Calculated properties

| formula | case | functional | remark | ΔE<sub>sol</sub> (host + rutile TiO<sub>2</sub> → doped host + monoclinic ZrO<sub>2</sub>) [eV per Ti] |
|---|---|---|---|---|
| m-ZrO<sub>2</sub> (-111) slab in vacuum (P21/c, 6 cation layers) | with 2 H2O taken up on each face, doped with 1 Ti for Zr per 44 Å² cell, dopants in the second cation layer | LDA on r²SCAN+rVV10 geometries | not checked against measurements | 0.371 |